DFT results

amorphous InGaO_x (In/Ga = 1/2), In atom (with a share of the trapped electrons; neighbours O at 2.01, 2.10 and 2.22 Å; nearest metal Ga at 2.49 Å; 2.19 Å from the defect) at an O vacancy (charge 0; the missing O was bonded to 1 In and 2 Ga; nearest metals Ga at 1.6 Å, Ga at 1.8 Å, In at 2.2 Å, Ga at 3.2 Å and Ga at 3.5 Å) / LAK on r2SCAN geometries (remark: such values missed their lab check, which had only other elements; a learned potential made the glass) / ¹¹⁵In quadrupolar coupling constant C_Q -493 MHz / EFG tensor asymmetry 0.30
amorphous InGaZnO4 (cooled at 3 K/ps), In atom (bonded to 6 O at 2.08 to 2.41 Å), defect-free, quenched sample 5 / LAK on r2SCAN geometries (remark: such values missed their lab check, which had only other elements; a learned potential made the glass) / ¹¹⁵In quadrupolar coupling constant C_Q 237 MHz
amorphous In-Ga-Zn oxide (In:Ga:Zn = 1:1:2), In atom (bonded to 5 O; 3.16 Å from the defect) at an O vacancy (charge 0; the missing O was bonded to 2 In and 2 Zn; nearest metals Zn at 1.7 Å, In at 2.0 Å, In at 2.1 Å, Zn at 2.4 Å and In at 3.2 Å) / r2SCAN meta-GGA (remark: such values missed their lab check, which had only other elements; a learned potential made the glass) / ¹¹⁵In quadrupolar coupling constant C_Q -116 MHz / EFG tensor asymmetry 0.50
amorphous In₂O₃, In atom (bonded to 5 O and 1 H; to 5 O without the defect; 2.03 Å from the defect) at interstitial H (charge -1; as H on metal; nearest metals In at 1.8 Å, In at 2.0 Å, In at 2.5 Å, In at 3.3 Å and In at 3.7 Å) / HSE06 on r2SCAN geometries (remark: such values missed their lab check, which had only other elements; a learned potential made the glass; usually not the lowest form at this charge) / ¹¹⁵In quadrupolar coupling constant C_Q -165 MHz